First-principles data

With PBEsol, we obtain for the band of the torsion of SiH bonded to Si (mixed with the wag of H bonded to two Si; one mode per cell) at the reacting site after the step Si2H5* → SiH* + SiH4(g) (at two bonded surface atoms (Si-Si2H5 and Si-H)) on otherwise hydrogen-covered silicon (110) face (simulation cell of 1.3 nm²) (remark: not checked against measurements; the product may have lower forms; less sure, as it couples to atoms that were held) a per-cell infrared absorption intensity for light polarized normal to the surface of 0.0 km/mol.
Calculations on the band of the torsion of OH bonded to Si (one mode per cell) at the reacting site before the step O-H* + SiH3(NiPr2) → O-SiH3* + HNiPr2 on amorphous SiO₂ with a surface OH density of 4.1 nm⁻² (simulation cell of 1.5 nm²) with r2SCAN+rVV10 (remark: not checked against measurements; one small patch, and a learned potential made the glass; less sure, as it couples to atoms that were held) yield a per-cell infrared absorption intensity for light polarized normal to the surface of 18 km/mol.